DFT results

r2SCAN+rVV10 run on amorphous Si₃N₄ surface terminated with 4.3 NH₂ and 4.3 NH per nm², etch step (*N)2(*NH)Si(NH2) + HCl(g) → (*N)2(*NH)SiCl + NH3(g) (HCl replacing NH2), reacting Si initially has N nearest neighbors at 1.71, 1.71, 1.81 and 1.85 Å and loses its bond to the one at 1.71 Å, 1.16 nm² cell (remark: a proton is already shared or passed in the adsorbed state; one patch of a glass that a learned potential made; one site of one small amorphous model; the surface is metastable, as it has a lower form) finished: ΔZPE for reactant adsorption = 0.16 eV